GGA-PBEsol gives Si lattice sites left vacant at random in Hf2Si in I4/mcm, #140 (concentration 19% on the silicon sublattice, 6.2 per 100 sites overall) a density of 11.8 g/cm³ and a volume change from the perfect crystal with as many sites (uncertain by 0.5 points or more) of -1.6 %. r2SCAN+rVV10 gives a top Al atom (originally bonded to 3 O and 3 F) carrying 1 CH3CN on fluorinated α-Al2O3(0001) with 15.3×10¹⁴ F/cm² (1.37 nm² supercell) (remark: a state may be metastable) a Bader charge of the Al atom of 2.62 e, a total Bader charge of the ligands of 0.06 e, an outward displacement of the Al atom of 1.93 Å, a length of the Al atom's shortest bond to the surface of 1.69 Å and a number of the Al atom's remaining bonds to the surface of 2. ωB97M-V//ωB97X-D3(BJ) predicts that gaseous tBu (name: tert-butyl radical) has an adiabatic ionization energy of 6.61 eV. ωB97X-D3(BJ) predicts that gaseous PbH4⁻ (doublet, anion of: lead tetrahydride) (remark: the ion is at best metastable) has a Hirshfeld charge on the Pb atom of -0.21 e, a least positive Hirshfeld charge on one H atom of -0.21 e, a most positive Hirshfeld charge on one H atom of -0.18 e, a Hirshfeld spin population on the Pb atom of 0.39, a lowest Hirshfeld spin population on one H atom of 0.01 and a highest Hirshfeld spin population on one H atom of 0.29. HSE06 gives the Cr(i) defect in ordered Ga0.125Al0.875N in Cm, #8 (ordered alloy) (remark: a lower state may be missing; this method missed its lab check on levels) an emission width at 300 K (hole capture at charge +1) of 0.59 eV. DD-r2SCAN predicts that the C(N) defect in zinc blende BN (ground-state structure at each charge state q) (remark: not checked against measurements) has a lowest principal value of the elastic dipole (positive if it expands the crystal) (charge 0) of 3.6 eV, a middle principal value of the elastic dipole (positive if it expands the crystal) (charge 0) of 6.9 eV and a highest principal value of the elastic dipole (positive if it expands the crystal) (charge 0) of 6.9 eV. HSE06 (partly with r2SCAN force constants) + T-matrix and Boltzmann transport predicts that the Mg(B) defect in c-BP (1E20 defects/cc, defect charge -1, free-carrier scattering off) (remark: the same calculation in r2SCAN missed its lab check on dopants that give free carriers) has a lattice thermal conductivity at 200 K of 288 W/(m K), a lattice thermal conductivity at 400 K of 135 W/(m K) and a lattice thermal conductivity at 600 K of 96.4 W/(m K). transition-state theory on optB88-vdW//r2SCAN+rVV10 (no better than guessing on published processes) predicts that the initial uptake of tricarbonyl(trimethylenemethane)ruthenium after the inhibitor 3-hexyne (100 Pa; a full layer wherever it stays) on clean Co(0001) surface versus an a-SiO2 surface with 4.1 OH groups per nm² (precursor pressure at the surface 10 Pa) (remark: r2SCAN+rVV10 missed its lab check on sticking probabilities; first steps on ideal surfaces, not a film's selectivity; one patch of a glass that a learned potential made; the reference surface relaxed to a lower form; the slab has a lower form; this approach missed its lab check on selectivity; uptake on Co(0001) is rough) has a log10 of the uptake rate on Co(0001) over that on SiO2 (150 °C) of -23.3. rev-vdW-DF2 gives an ordered monolayer of the phosphonic acid C10H6F17O3P (R-PO(OH)2 → RPO3H* + H*, R = 1H,1H,2H,2H-perfluorodecyl, H* on a surface anion) on clean Cu2O(111) (3.23 × 10¹⁴ molecules/cm², 1 per cell) (remark: not checked against measurements; a non-stoichiometric surface may be more stable; includes a rearrangement of the surface) a reaction energy per molecule (from the uncoated surface and the gas, negative if favourable) of -2.91 eV and a reaction energy per area (from the uncoated surface and the gas, negative if favourable) of -9.4 eV/nm². scalar-relativistic LDA gives the isolated neutral Nb–Ru diatomic system (lowest-energy electronic solution found, vs. two non-interacting atoms) (remark: not checked against measurements) an interaction energy (1.3 Å apart) of 29.88 eV, an interaction energy (1.4 Å apart) of 13.54 eV, an interaction energy (1.5 Å apart) of 3.645 eV, an interaction energy (1.6 Å apart) of -2.174 eV, an interaction energy (1.8 Å apart) of -7.054 eV and an interaction energy (2 Å apart) of -7.708 eV. r²SCAN predicts that an O atom (bonded to 2 In and 2 Zn; to 2 In and 1 Zn without the defect; 3.40 Å from the defect) at an O vacancy (charge +2; the missing O was bonded to 1 In, 1 Ga and 1 Zn; nearest metals Zn at 2.2 Å, Ga at 3.0 Å, Zn at 3.4 Å, In at 3.4 Å and Zn at 3.4 Å) in underdense amorphous InGaZnO4 of density 5.24 g/cm³ (remark: such values missed their lab check; a learned potential made the glass; the structure isn't a minimum in HSE06; includes a lasting rearrangement of the glass) has a quadrupole coupling C_Q of ¹⁷O of 2.98 MHz and a field-gradient asymmetry η of 0.60. When AlN (wurtzite, P63mc) is measured, the defect level above the valence band is 740 meV (film, for Zn, acceptor, photoluminescence). HISS predicts that the Zn(Al) defect in AlN (M_tot = 1 μ_B at q = 0, M_tot = 0 μ_B at q = -1) (remark: this method missed its lab check) has a transition level above valence band (0/-1) of 1.29 eV and a transition level below conduction band (0/-1) of 5.33 eV. r2SCAN+rVV10//rev-vdW-DF2 predicts that Ni(CH2CHCH2)2/δ-Ni2Si(100) (Ni-terminated, axes b < a < c) (remark: the same calculation in rev-vdW-DF2 missed its lab check) has an adsorption energy (negative if bound) of -3.20 eV and a formation energy (against Ni(s), CH4(g) and H2(g)) of 4.87 eV. RPBE predicts that the Zr(Cu) defect in C16 CuAl2 (remark: not checked against measurements) has a lowest principal value of the elastic dipole (positive if it expands the crystal) of 2.1 eV, a middle principal value of the elastic dipole (positive if it expands the crystal) of 11.6 eV and a highest principal value of the elastic dipole (positive if it expands the crystal) of 20.6 eV. HSE06 gives a-InGaZnO (In:Ga:Zn = 2:1:1) with one O atom replaced by N (O site with bonds to Ga (1.83, 1.84 Å) and Zn (2.03 Å) before defect formation, εF at the CBM, μ = ½E(N2) and ½E(O2)) (remark: a learned potential made the glass; not checked against measurements, and a related check on crystals missed; one site in one model) a formation energy (charge +1) of 5.44 eV and a formation energy (charge -1) of 3.90 eV. r²SCAN predicts that an O atom (bonded to 1 In and 2 Ga; 2.91 Å from the defect) at an O vacancy (charge 0; the missing O was bonded to 1 In, 1 Ga and 2 Zn; nearest metals Ga at 1.7 Å, Zn at 1.8 Å, Zn at 1.9 Å, In at 2.6 Å and Ga at 3.3 Å) in amorphous mixed oxide of indium, gallium and zinc in the atomic proportions 3:1:2 (remark: not checked against measurements; a learned potential made the glass; with the core hole its sign may differ) has an initial-state O 1s binding-energy shift (relative to its element's mean in the defect-free film) of 0.29 eV and an initial-state O 1s binding-energy shift (relative to the same atom without the defect) of 0.20 eV.